Calculated properties

## YScCS (space group R3m), (11-20) surface, 7.1 Å film
WC results
remark: doubtful: it includes the strain energy of another functional's geometry
surface energy γ: 1.7 J/m²